Calculated properties

Q: What does DFT (r2SCAN) give for La2RhC (Immm)?
A: The energy of formation is -0.40 eV/atom.

Task: estimate the DFT (LDA) result for ScZr2Al (P4/mmm).
Answer: energy of formation -0.22 eV/atom

Q: What does r2SCAN+SOC give for ordered Hf2In0.5Ga0.5 (C2/m)?
A: The energy of formation is -0.28 eV/atom.

Task: estimate the SevenNet-0 (machine-learned potential) result for Sc2Mn2NiRh3 (Fmmm).
Answer: energy of formation -0.56 eV/atom

Q: What does SCAN give for MgYLa2O (P4/mmm)?
A: The energy of formation is -1.34 eV/atom.

Q: What does PET-OMAD-S (machine-learned potential) give for MgScRhSn (F-43m)?
A: The energy of formation is -0.54 eV/atom.

Task: estimate the LAK result for MnPdCuGe2 (I-4m2) (remark: doubtful: it includes the strain energy of another functional's geometry).
Answer: energy of formation 0.01 eV/atom

Q: What does rMS-RPBEl give for NbPd3 (P63/mmc) (remark: doubtful: it includes the strain energy of another functional's geometry)?
A: The energy of formation is -0.46 eV/atom.

Task: estimate the BEEF-vdW result for Sr3PdAs4 (Immm).
Answer: energy of formation -0.89 eV/atom

Task: estimate the hybrid DFT (HSE06) result for Sc2TiNbGe2 (P-4m2) (remark: doubtful: it includes the strain energy of another functional's geometry).
Answer: energy of formation -0.80 eV/atom

Q: What does optB88-vdW give for Rb2SeI4 (I4/mmm)?
A: The energy of formation is -1.19 eV/atom.

Q: What does WC give for Hf2Pd2LiAg (Amm2)?
A: The energy of formation is -0.43 eV/atom.